Calculated properties

compound  symmetry  system  method  remark  result
half-Heusler TiPtGe  F-43m  +0.75% uniaxial strain along [110]  DFT-LDA  -  computed smallest direct gap 1.754 eV
LaZnSi  P-6m2  -  GGA-PBEsol  -  DOS near E_F (about ±0.2 eV) 0.890 states/eV per atom; average v_F 2.851 10⁵ m/s; G_VRH 60.96 GPa; Hill-averaged Young's modulus 146.3 GPa; elastic tensor component C11 176.3 GPa; elastic tensor component C12 43.73 GPa
Ruddlesden–Popper Sr3V2O7  I4/mmm  +3.6% uniaxial strain along [100]  GGA-PBEsol  doubtful  cell volume per atom 12.3 Å^3/atom
Hf3ZrS8  C2/m  -  vdW-DF2  -  computed E_gap 1.10 eV
KLiCrO₄  I-4  +2% (001) biaxial strain  HSE03  -  average electron effective mass 3.71 m0
BiO2  C2/c  +3% biaxial strain in the (001) plane  GGA-PBEsol  doubtful  harmonic mean of the directional hole effective masses 1.793 m0
C₈H₇BrO₂Ru  P-1  -  optB88-vdW  doubtful  harmonic mean of the directional hole effective masses 7.944 m0
Sn₄Hg₂S₃Te₃  Pm  at p = 1 GPa  HSEsol  -  computed smallest direct gap 1.020 eV
monoclinic AgCNS  -  +2.25% shear deformation between [100] and [010]  CAM-B3LYP  -  computed smallest direct gap 6.827 eV
VCoGe  P63mc  -  rMS-RPBEl  -  cell volume per atom 12.8 Å^3/atom
HgMg₅Se₄Te₂  P3m1  -  LC-ωPBE  -  computed E_gap 6.03 eV
AuBiOS  Cmme  -  r2SCAN meta-GGA  -  cell parameter a 5.650 angstrom; b 5.671 angstrom; c 9.215 angstrom; volumetric mass density 10.21 g/cm³; nearest-neighbor distance averaged over all atoms 2.368 angstrom; shortest bond length from Bi to its first coordination sphere 2.349 angstrom
Ni₆ZnSn  P-6m2  -  GGA-PBEsol  -  cell volume per atom 11.7 Å^3/atom
MgSc₂N  P6₃/mmc  -1.5% (0001) biaxial strain  r2SCAN meta-GGA  -  cell volume per atom 17.4 Å^3/atom
TaMnPd₆  P4/mmm  -  HSE06 hybrid DFT  -  magnetization M 0.59 Bohr magnetons per atom
C₁₄H₂₀MnN₂S₁₀  P-1  -  r2SCAN meta-GGA  doubtful: it includes the strain energy of another functional's geometry  E_form -0.07 eV per atom